Mn4PtPd2Ni3 in P4mm was studied in PBEsol, where its lowest q = 0 optical phonon frequency ν$_{opt}$ (minus sign if imaginary) equals 60.54 cm-1.

Within HSE06, TiTaNiGe5 in P4/mmm is found to have a lowest q = 0 optical phonon frequency ν$_{opt}$ (minus sign if imaginary) of -113.5 cm-1.